Task: estimate the PBEsol result for MgCd2ZnSTe3 (#38) (remark: doubtful: the gap is so narrow that the bands may be inverted).
Answer: harmonic average of the effective mass of holes over crystal directions 0.160 m0

Q: What does SOGGA give for BSeF (#156) (remark: doubtful)?
A: The harmonic average of the effective mass of holes over crystal directions is 0.330 m0.

Task: estimate the HSE06 result for KLiTa2O6 (#25) (remark: doubtful).
Answer: harmonic average of the effective mass of holes over crystal directions 1.605 m0

Q: What does HSE06 give for Ti3Ru3IrRh2Al3 (Imm2)?
A: The harmonic average of the effective mass of holes over crystal directions is 0.179 m0, the VRH shear modulus G is 154.8 GPa, the polycrystalline Young's modulus (Hill) is 382.8 GPa, the highest zone-center phonon frequency of the computed cell is 381.1 cm^-1, the formation energy referenced to the F-43m phases of TiRuRhAl and TiRuIrAl is 0.445 meV per atom and the VRH Poisson's ratio is 0.236.

Task: estimate the r²SCAN result for SrPb4Se5 (#71).
Answer: harmonic average of the effective mass of holes over crystal directions 0.215 m0

Q: What does HLE17 give for Rb3KPo2 (P-4m2) (remark: doubtful)?
A: The harmonic average of the effective mass of holes over crystal directions is 3.262 m0.

Q: What does PBEsol give for Mg3ZnS2Te2 (Pmm2) (remark: doubtful)?
A: The harmonic average of the effective mass of holes over crystal directions is 0.719 m0.

Q: What does r²SCAN give for InAl7N5P3 (Pm) (remark: doubtful)?
A: The harmonic average of the effective mass of holes over crystal directions is 0.484 m0.

Q: What does r²SCAN give for Cd2AgAlTe4 (#121)?
A: The harmonic average of the effective mass of holes over crystal directions is 0.328 m0, the VRH shear modulus G is 15.64 GPa, the polycrystalline Young's modulus (Hill) is 41.90 GPa, the second-order elastic constant C11 is 57.12 GPa and the second-order elastic constant C12 is 36.36 GPa.

Task: estimate the AK13 result for Al3GaGeAs2Se (#8) (remark: doubtful).
Answer: harmonic average of the effective mass of holes over crystal directions 0.385 m0

Q: What does PBEsol give for ZnGeTeO6 (P312)?
A: The harmonic average of the effective mass of holes over crystal directions is 3.114 m0, the VRH shear modulus G is 60.57 GPa, the polycrystalline Young's modulus (Hill) is 159.5 GPa, the second-order elastic constant C11 is 308.9 GPa and the second-order elastic constant C12 is 147.7 GPa.

Q: What does r²SCAN+D3(BJ) give for Cs2Na2HgP2 (R-3m) (remark: doubtful)?
A: The harmonic average of the effective mass of holes over crystal directions is 1.722 m0.

Q: What does r²SCAN give for Rb2Sb2SSe3 (#1)?
A: The harmonic average of the effective mass of holes over crystal directions is 1.960 m0.

Task: estimate the PBEsol result for BaSrMo2O8 (#6) (remark: doubtful).
Answer: harmonic average of the effective mass of holes over crystal directions 3.092 m0

Q: What does WC give for BaCa2O3 (#71)?
A: The harmonic average of the effective mass of holes over crystal directions is 0.865 m0.

Task: estimate the r²SCAN result for ScSb2InO6 (R3) (remark: doubtful).
Answer: harmonic average of the effective mass of holes over crystal directions 2.171 m0, VRH shear modulus G 31.18 GPa, polycrystalline Young's modulus (Hill) 83.48 GPa, second-order elastic constant C11 177.8 GPa, second-order elastic constant C12 101.2 GPa and second-order elastic constant C13 43.80 GPa

Task: estimate the r²SCAN result for K2HfF4BrCl (#8) (remark: doubtful).
Answer: harmonic average of the effective mass of holes over crystal directions 5.142 m0

Q: What does PBEsol+D3(BJ)-ATM give for GaAlBP3 (#44)?
A: The harmonic average of the effective mass of holes over crystal directions is 0.281 m0, the VRH shear modulus G is 63.32 GPa, the polycrystalline Young's modulus (Hill) is 159.1 GPa, the VRH Poisson's ratio is 0.256 and the Vickers hardness predicted by an empirical model is 9.561 GPa.

Task: estimate the BEEF-vdW result for Ba4N2BrI (#166).
Answer: harmonic average of the effective mass of holes over crystal directions 1.853 m0

Q: What does r²SCAN give for Sr2PdPtH8 (#12)?
A: The harmonic average of the effective mass of holes over crystal directions is 0.859 m0, the highest zone-center phonon frequency of the computed cell is 2145 cm^-1 and the formation energy referenced to the Immm phases of SrPtH4 and SrPdH4 is 0.117 meV per atom.

Q: What does revTPSS give for SnSbO2I (#107) (remark: doubtful)?
A: The harmonic average of the effective mass of holes over crystal directions is 1.027 m0.

Task: estimate the PBEsol result for Na2Li2TiO4 (#12) (remark: doubtful).
Answer: harmonic average of the effective mass of holes over crystal directions 1.257 m0

Q: What does r²SCAN give for PdAl2F6 (#225)?
A: The harmonic average of the effective mass of holes over crystal directions is 1.748 m0.

Q: What does r²SCAN give for ZrSn2O6 (#162) (remark: doubtful)?
A: The harmonic average of the effective mass of holes over crystal directions is 1.367 m0.

Q: What does rSCAN give for vacancy-ordered double perovskite Cs2TeBr6 (Fm-3m)?
A: The harmonic average of the effective mass of holes over crystal directions is 1.694 m0.

Task: estimate the optB86b-vdW result for Zn5Se3Te2 (R3m).
Answer: harmonic average of the effective mass of holes over crystal directions 0.191 m0

Q: What does AK13 give for Lu2BiPO6 (#160) (remark: doubtful)?
A: The harmonic average of the effective mass of holes over crystal directions is 7.760 m0.

Task: estimate the r²SCAN+SOC result for Sr3AsBr3 (Pm-3m).
Answer: harmonic average of the effective mass of holes over crystal directions 0.404 m0

Q: What does PBEsol give for CsAsS2 (Cm) (remark: doubtful)?
A: The harmonic average of the effective mass of holes over crystal directions is 1.272 m0.

Task: estimate the r²SCAN result for CdZn6S7 (#160).
Answer: harmonic average of the effective mass of holes over crystal directions 0.633 m0

Task: estimate the r²SCAN result for InAl5AsSb5 (#156).
Answer: harmonic average of the effective mass of holes over crystal directions 0.186 m0

Q: What does HSEsol give for MgZnCd2Te4 (#6)?
A: The harmonic average of the effective mass of holes over crystal directions is 0.315 m0 and the formation energy referenced to the Pmc21 phases of MgCdTe2 and ZnCdTe2 is 5.085 meV per atom.